Computed values

DFT-PBEsol predicts that Sc4Pd2AuAg (R-3m, No. 166) has a density of states within about 0.4 eV of the Fermi energy of 0.825 states/eV per atom.
r2SCAN+SOC gives Au_Cu in CuO (P42/mmc, No. 131) (1 in 16) a density of states within about 0.4 eV of the Fermi energy of 0.556 states/eV per atom.